Simulation summary

r2SCAN+rVV10//rev-vdW-DF2 run on bond scission in SiH3N(CH3)2* to give N(CH3)2* and SiH3* on Si-terminated CoSi2(111) with a pre-existing Co adlayer of 5.4 atoms per nm², simulation cell of 1.12 nm² in the surface plane (remark: the same calculation in rev-vdW-DF2 missed its lab check on clean surfaces' barriers; may include the slab's own magnetism; an adsorbed state may be short-lived; it may split as it lands) finished: activation barrier from the adsorbed reactant = 1.51 eV
HSE06 hybrid DFT run on 4H-carborundum (P6_3mc, #186), pair made of silicon-site titanium and antisite silicon on the carbon sublattice, minimum-energy configuration at every charge state (remark: not checked against measurements) finished: lowest principal value of the elastic dipole (positive if it expands the crystal) (charge -1, Fermi level at the valence band top) = 21.2 eV, middle principal value of the elastic dipole (positive if it expands the crystal) (charge -1, Fermi level at the valence band top) = 31.9 eV, highest principal value of the elastic dipole (positive if it expands the crystal) (charge -1, Fermi level at the valence band top) = 33.9 eV
LAK on r2SCAN geometries run on amorphous gallium zinc oxide with an atomic Ga:Zn ratio of 1:1, Zn atom (bonded to 4 O; 3.64 Å from the defect) at an O vacancy holding two H (charge +2; as one H on metal and a hydroxyl; the missing O was bonded to 2 Ga and 1 Zn; nearest metals Ga at 1.7 Å, Ga at 1.9 Å, Zn at 2.3 Å, Zn at 2.7 Å and Ga at 3.4 Å) (remark: such values missed their lab check; a learned potential made the glass; the sign means little, as η is near 1) finished: quadrupole coupling C_Q of ⁶⁷Zn = 24.0 MHz
one-shot HSE06 on r2SCAN+rVV10 orbitals and geometries run on free-standing (0001) film of 6 cation layers cut from hexagonal (P-3m1) La2O3, indexed on a 3.9 × 3.9 × 6.1 Å cell, 2×2 cell, bare, 1 Y for La per 53 Å² cell, dopants in the middle layers (remark: not checked against measurements) finished: solution energy (taking up bixbyite Y2O3 and giving off hexagonal La2O3) = 0.455 eV per Y
r2SCAN+rVV10 run on hydroxylated α-Al2O3(1-102), with 4.1 terminal OH and 4.1 bridging OH per nm², after adsorbing 0.8 HF per nm², reaction HF(g) → HF(surface, split or whole), lateral cell area of 1.22 nm² (remark: not checked against measurements; the starting surface has a lower form) finished: mean reaction energy (from zero up to this coverage) = -2.62 eV
r2SCAN+rVV10 run on BSG (Si30B8O72, B:Si = 4:15), reaction B-O + HCl → B-Cl + H-O of one molecule with one B-O bond, attack on B in one BO3 unit, breaking a representative 1.36 Å bond to the O that bridges 1 B and 1 Si at 143° (remark: the glass is a bond-switching model; the highest of 2 saddles) finished: zero-point correction to the transition-state energy (relative to the free gas and the empty glass) = 0.02 eV
binary-encounter-Bethe (BEB) theory on G0W0 levels//ωB97X-D3(BJ) run on gaseous GeMe3(OiPr), name: isopropoxytrimethylgermane (remark: this method missed its lab check) finished: peak total electron-impact ionization cross section = 23.8 Å²
RPBE on rescaled r2SCAN geometries run on TaC (Fm-3m), free-standing 1.34 nm thick (100) film, 6 atomic layers (remark: this method missed its lab check on elements' work functions) finished: work function = 3.48 eV
r2SCAN meta-GGA run on ZrN (Fm-3m), in hydrostatic tension finished: hydrostatic tensile stress (at 0.8% mean linear strain) = 5.96 GPa, hydrostatic tensile stress (at 2% mean linear strain) = 13.7 GPa, hydrostatic tensile stress (at 4% mean linear strain) = 24.0 GPa, hydrostatic tensile stress (at 6% mean linear strain) = 31.5 GPa
r2SCAN meta-GGA run on Si substituted for Mo at the coincidence interface of tetragonal MoSi2(110) and the O-terminated α-quartz SiO2(0001) surface, most stable site, 1.59 nm² per antisite atom, 9:7 coincidence of surface unit cells, 19° in-plane rotation, strain in SiO2 of 4.4% and 4% (remark: an idealized interface, with no sites tried inside the SiO2; the partner has distorted) finished: shortest Si-Si distance from the antisite atom = 2.46 Å, shortest Si-Mo distance from the antisite atom = 2.60 Å, shortest Si-O distance from the antisite atom = 3.12 Å, Bader charge of the Si antisite atom = -0.05 e, Voronoi volume of the Si antisite atom = 16.2 Å³
r2SCAN ΔSCF on r2SCAN+rVV10 geometries run on clean GaAs(110) surface, surface Ga atom (bonded to 3 As, and to S of the adsorbate; 0.4 Å below the adsorbate-free surface's top heavy atom) beside intact adsorbed H2S, adsorbed at an areal density of 0.74/nm² (remark: its lab check passed, but had no case like this; its calibration, in a metal, may not carry over) finished: core-level Ga 2p3/2 binding energy (from the vacuum level of the adsorbate-free surface, calibrated to one measured line) = 1121.93 eV
HISS run on wurtzite GaN (P63mc), F on N's site next to Mn on Ga's site, net spin 4 μB at charge +2 and 5 μB at charge +1 (remark: such barriers missed their lab check, and real ones can be far lower) finished: classical capture barrier from the configuration-coordinate curves (electron capture at charge +2) = 1.63 eV, Marcus capture barrier (electron capture at charge +2) = 1.89 eV, Marcus capture barrier (hole capture at charge +1) = 0.00 eV
HSE06 hybrid DFT run on amorphous HfO2 on amorphous Al2O3, O atom (bonded to 3 Al at 1.72 to 1.83 Å; 2.3 Å from the defect's centre; 2.6 Å into the amorphous Al2O3 from the interface) at an O vacancy (charge 0; 4.2 Å into the amorphous Al2O3 from the interface) in a stack (remark: one small model of the interface) finished: intrinsic-atomic-orbital (IAO) charge of O (ground state) = -0.91 e
HSE06 hybrid DFT run on cubic BAs (F-43m), As on B's site next to Si on B's site, in its lowest form at each charge (remark: the pair may not be bound; not checked against measurements) finished: transition level above valence band (+1/0) = 1.40 eV, pressure coefficient of the transition level's height above the valence band (+1/0) = -10 meV/GPa, pressure coefficient of the transition level's depth below the conduction band (+1/0) = 3 meV/GPa
PBEsol ΔSCF on r2SCAN geometries run on cubic MgO (magnesium monoxide) (Fm-3m, #225), pair made of magnesium-site titanium and magnesium-site sodium, charge +1, atom: Na with 6 O at 2.18 to 2.24 Å, part of the defect (remark: such values missed their lab check, which had only other elements) finished: core-level Na 1s binding-energy shift (relative to Na on Mg's site at charge -1) = 0.92 eV
DD-r2SCAN run on cubic boron nitride, boron-site titanium, total spin moment of 1 μB in the 0 charge state and 2 μB in the -1 charge state (remark: such barriers missed their lab check, and real ones can be far lower) finished: classical capture barrier from the configuration-coordinate curves (electron capture at charge 0) = 0.10 eV, Marcus capture barrier (electron capture at charge 0) = 0.10 eV